Heusler VNi2Sn [Fm-3m]
functional: DFT (r2SCAN)
calculated density: 8.748 g/cm³
average nearest-neighbor distance ⟨dNN⟩: 2.606 Å
length of lattice vector a: 6.018 Å
average distance from the V site to its 8 nearest neighbors: 2.606 Å
lab value: a = 6.04 Å (L2_1)

HfWGa4 [F-43m]
functional: DFT (r2SCAN)
remark: doubtful
calculated density: 11.39 g/cm³

HgCd3SeTe3 [P3m1]
functional: DFT (r2SCAN)
calculated density: 6.159 g/cm³
average nearest-neighbor distance ⟨dNN⟩: 2.770 Å
length of lattice vector a: 4.566 Å
unit-cell parameter c: 14.93 Å
average distance from the Hg site to its 4 nearest neighbors: 2.828 Å

HfPd2Si2 [I4/mmm]
functional: DFT (PBEsol)
calculated density: 9.662 g/cm³
average nearest-neighbor distance ⟨dNN⟩: 2.456 Å
length of lattice vector a: 3.887 Å
unit-cell parameter c: 10.18 Å
average distance from the Hf site to its 16 nearest neighbors: 3.086 Å

W2Ru3Cu3 [Amm2]
functional: DFT (r2SCAN)
calculated density: 13.38 g/cm³
average nearest-neighbor distance ⟨dNN⟩: 2.567 Å
length of lattice vector a: 4.325 Å
cell length b: 5.488 Å
unit-cell parameter c: 9.008 Å
average distance from the Cu site to its 12 nearest neighbors: 2.659 Å

In4Ga3N7 [R3m]
functional: DFT (r2SCAN)
calculated density: 6.605 g/cm³
average nearest-neighbor distance ⟨dNN⟩: 2.025 Å
length of lattice vector a: 3.380 Å
unit-cell parameter c: 58.45 Å
average distance from the N site to its 4 nearest neighbors: 2.078 Å

Hg5AuCu2 [I4/mmm]
functional: DFT (r2SCAN)
calculated density: 14.56 g/cm³
average nearest-neighbor distance ⟨dNN⟩: 2.976 Å
length of lattice vector a: 6.043 Å
unit-cell parameter c: 8.288 Å
mean interatomic distance between gold and its 12 nearest neighbouring atoms: 2.991 Å
mean interatomic distance between mercury and its 12 nearest neighbouring atoms: 2.991 Å

KTlSn2Br6 [R3]
functional: DFT (PBEsol)
calculated density: 4.414 g/cm³
average nearest-neighbor distance ⟨dNN⟩: 2.968 Å
length of lattice vector a: 7.926 Å
unit-cell parameter c: 19.92 Å
mean interatomic distance between thallium and its 6 nearest neighbouring atoms: 3.313 Å
mean interatomic distance between potassium and its 6 nearest neighbouring atoms: 3.332 Å